Crystal & System & Method & Remark & Energy barrier for polarization reversal [meV per formula unit] & Energy difference between the reversed and initial states at fixed dopant positions [meV per formula unit] & Switched charge density along c divided by two (Ps) [μC/cm²] \\
\hline
Pca2₁ HfO2 with 3.12% Mg on cation sites, compensated by vacancies on 1.56% of O sites & 0% biaxially strained (001) film, disorder represented by a single Hf31MgO63 SQS, concerted polarization flip, polar and spacer layers exchanging roles & LDA & not checked against measurements & 58.5 & 20.2 & 53.7 \\